{"compound": "theta-aluminum oxide(100) slab", "system": "film 5.7 angstroms in thickness", "method": "r2SCAN", "E_surf [J/m^2]": 0.8, "observed": "Al2O3 (phase not stated): mean surface energy = 0.905 J/m² (face)"}
{"compound": "ZnCd4Se2Te3(11-20) slab", "space_group": "No. 160", "system": "film 4.4 angstroms in thickness", "method": "PBEsol", "E_surf [J/m^2]": 0.2}
{"compound": "PdSrSb(11-20) slab", "space_group": "No. 187", "system": "film 11.3 angstroms in thickness", "method": "PBEsol", "E_surf [J/m^2]": 1.0}
{"compound": "MnCaF6(010) slab", "space_group": "No. 12", "system": "film 14.3 angstroms in thickness", "method": "TM", "remark": "doubtful: it includes the strain energy of another functional's geometry", "E_surf [J/m^2]": 0.6}
{"compound": "Al5PdCo4(110) slab", "space_group": "No. 123", "system": "film 7.9 angstroms in thickness", "method": "BEEF-vdW", "remark": "doubtful: it includes the strain energy of another functional's geometry", "E_surf [J/m^2]": 2.1}
{"compound": "BiInCuCo(010) slab", "space_group": "No. 26", "system": "film 11.0 angstroms in thickness", "method": "PBEsol", "E_surf [J/m^2]": 0.6}
{"compound": "GaMg2(10-10) slab", "space_group": "No. 189", "system": "film 20.1 angstroms in thickness", "method": "LDA", "remark": "doubtful: it includes the strain energy of another functional's geometry", "E_surf [J/m^2]": 0.9}
{"compound": "K2Po", "space_group": "Fm-3m", "system": "(111) surface, 9.6 Å film", "method": "r2SCAN", "E_surf [J/m^2]": 0.2}
{"compound": "Al3Pt2Sr2(100) slab", "space_group": "No. 12", "system": "film 9.7 angstroms in thickness", "method": "HSE06", "remark": "doubtful: it includes the strain energy of another functional's geometry", "E_surf [J/m^2]": 1.0}
{"compound": "PtBi2", "space_group": "Pnnm", "system": "(100) surface, 11.2 Å film", "method": "SevenNet-l3i5 (machine-learned potential)", "E_surf [J/m^2]": 0.9}
{"compound": "In5Ir2Ba(100) slab", "space_group": "No. 71", "system": "film 8.7 angstroms in thickness", "method": "r2SCAN", "E_surf [J/m^2]": 0.9}
{"compound": "Au4La(001) slab", "space_group": "No. 139", "system": "film 7.2 angstroms in thickness", "method": "TM", "remark": "doubtful: it includes the strain energy of another functional's geometry", "E_surf [J/m^2]": 1.1}
{"compound": "Zn2Ca3Ge4(010) slab", "space_group": "No. 12", "system": "film 6.3 angstroms in thickness", "method": "optB88-vdW", "remark": "doubtful: it includes the strain energy of another functional's geometry", "E_surf [J/m^2]": 0.9}
{"compound": "Al2Nb3(100) slab", "space_group": "No. 127", "system": "film 17.4 angstroms in thickness", "method": "AM05", "remark": "doubtful: it includes the strain energy of another functional's geometry", "E_surf [J/m^2]": 2.7}
{"compound": "MgLa3Al", "space_group": "Cmcm", "system": "(001) surface, 5.4 Å film", "method": "r2SCAN", "E_surf [J/m^2]": 0.8}
{"compound": "Y2InSn2", "space_group": "P4/mbm", "system": "(100) surface, 15.4 Å film", "method": "r2SCAN", "E_surf [J/m^2]": 0.8}
{"compound": "CuIr(100) slab", "space_group": "No. 12", "system": "film 17.1 angstroms in thickness", "method": "HSE06", "remark": "doubtful: it includes the strain energy of another functional's geometry", "E_surf [J/m^2]": 1.9}
{"compound": "VLaN2(10-10) slab", "space_group": "No. 152", "system": "film 11.2 angstroms in thickness", "method": "r2SCAN", "remark": "doubtful: it includes the strain energy of another functional's geometry", "E_surf [J/m^2]": 1.4}
{"compound": "Cu2SiSe3(100) slab", "space_group": "No. 44", "system": "film 11.7 angstroms in thickness", "method": "r2SCAN", "E_surf [J/m^2]": 0.2}
{"compound": "AuNb2C(11-20) slab", "space_group": "No. 160", "system": "film 9.4 angstroms in thickness", "method": "optPBE-vdW", "remark": "doubtful: it includes the strain energy of another functional's geometry", "E_surf [J/m^2]": 2.4}
{"compound": "RhPd2In6", "space_group": "P-3m1", "system": "(11-20) surface, 6.7 Å film", "method": "PBEsol", "E_surf [J/m^2]": 1.0}
{"compound": "NbVO4(100) slab", "space_group": "No. 113", "system": "film 4.7 angstroms in thickness", "method": "PET-OMat-S (machine-learned potential)", "E_surf [J/m^2]": 0.9}
{"compound": "Cu3Ag7(010) slab", "space_group": "No. 38", "system": "film 4.0 angstroms in thickness", "method": "HSE06", "remark": "doubtful: it includes the strain energy of another functional's geometry", "E_surf [J/m^2]": 1.0}
{"compound": "AuScBa(100) slab", "space_group": "No. 129", "system": "film 12.0 angstroms in thickness", "method": "r2SCAN", "E_surf [J/m^2]": 0.7}
{"compound": "GaPd2Sr(10-10) slab", "space_group": "No. 194", "system": "film 3.8 angstroms in thickness", "method": "r2SCAN", "E_surf [J/m^2]": 1.3}
{"compound": "CrV11(010) slab", "space_group": "No. 65", "system": "film 18.8 angstroms in thickness", "method": "HSEsol", "remark": "doubtful: it includes the strain energy of another functional's geometry", "E_surf [J/m^2]": 2.8}
{"compound": "Fe3CrSb4(10-10) slab", "space_group": "No. 164", "system": "film 10.2 angstroms in thickness", "method": "TM", "remark": "doubtful: it includes the strain energy of another functional's geometry", "E_surf [J/m^2]": 1.4}
{"compound": "ScSeS(010) slab", "space_group": "No. 2", "system": "film 9.6 angstroms in thickness", "method": "HISS", "remark": "doubtful: it includes the strain energy of another functional's geometry", "E_surf [J/m^2]": 0.3}
{"compound": "Zn3CaGe2(100) slab", "space_group": "No. 12", "system": "film 7.2 angstroms in thickness", "method": "LDA", "remark": "doubtful: it includes the strain energy of another functional's geometry", "E_surf [J/m^2]": 0.9}
{"compound": "B2 AlOs(110) slab", "system": "film 10.6 angstroms in thickness", "method": "PBEsol", "E_surf [J/m^2]": 2.7}
{"compound": "Hf4Pd", "space_group": "I4/mmm", "system": "(110) surface, 4.5 Å film", "method": "PBEsol", "E_surf [J/m^2]": 1.7}
{"compound": "SrMnPdAs2", "space_group": "I-4m2", "system": "(100) surface, 8.3 Å film", "method": "PBEsol", "E_surf [J/m^2]": 1.0}